Computed values

bare Ru(0001), reaction [C6H5S]* + Ru(EtCp)2 → EtCp* + [C6H5S]Ru(EtCp)* (Ru(EtCp)2 = bis(ethylcyclopentadienyl)ruthenium) at a full inhibitor layer of benzenethiol (bound by PhSH → C6H5S* + ½ H2; 1.9 per nm²), 1.57 nm² cell, gas at 10 Pa
functional: transition-state theory on rev-vdW-DF2//r2SCAN+rVV10
remark: not checked against measurements; from a constrained structure, not a true saddle; the final products' energy is unknown; with estimated vibrations
log10 of the net rate per site in s⁻¹, ignoring competing reactions (150 °C): -36.1
log10 of the net rate per site in s⁻¹, ignoring competing reactions (250 °C): -29.5
log10 of the net rate per site in s⁻¹, ignoring competing reactions (350 °C): -25.0

a-SiO₂ with a surface OH coverage of 4.1 per nm², reaction O-H* + Ir(MeCp)(chd) → O-Ir(chd)* + MeCpH (Ir(MeCp)(chd) = (1,3-cyclohexadiene)(methylcyclopentadienyl)iridium), 1.45 nm² of surface per supercell
functional: r2SCAN+rVV10
remark: this method missed its lab check on barriers; a lower path may exist; one patch of a glass that a learned potential made; the slab has a lower form
activation barrier (from the adsorbed state): 1.87 eV
transition-state energy (relative to the separated reactants): 0.73 eV

a-HfO₂ with a surface OH coverage of 6.7 per nm², reaction Si3H8 → SiH2(SiH3)* + SiH3*, 1.19 nm² of surface per supercell
functional: r2SCAN+rVV10
remark: one patch of a glass that a learned potential made; other bonds change too
Si-O distance at the transition state (a bond that the reaction forms): 1.74 Å
Si-Hf distance at the transition state (a bond that the reaction forms): 3.20 Å
Si-Si distance at the transition state (a bond that the reaction breaks): 2.54 Å
lower bound on the transition state's imaginary frequency: 73 cm-1

TiN(111), with a full layer of O in the places of the next N, and H on one O in three, carrying the product of O-H* + WF6 → O-WF5* + HF, reaction WF5* + H2 → WHF4* + HF, 0.93 nm² cell
functional: r2SCAN+rVV10
Bader charge of the reacting W atom at the transition state: 2.93 e
Bader charge of the reacting F atom at the transition state: -0.66 e

bare W(110) surface, reaction W(CO)6 → W(CO)5* + CO* at a full inhibitor layer of butanethiol (bound by BuSH → C4H9S* + ½ H2; 6.1 per nm²), less one molecule per cell,, in-plane cell area 1.48 nm², pressure of the gas 10 Pa
functional: transition-state theory on r2SCAN+rVV10
remark: not checked against measurements; a structure isn't fully relaxed; an upper limit; from a constrained structure, not a true saddle; the reference layer relaxed to a lower form; the top may be a constrained point on the way into the layer; the true top may be higher; with estimated vibrations
log10 of the prefactor of the reaction from the adsorbed state in s⁻¹ (250 °C): 12.1
log10 of the rate constant of the reaction from the adsorbed state in s⁻¹ (250 °C): -12.3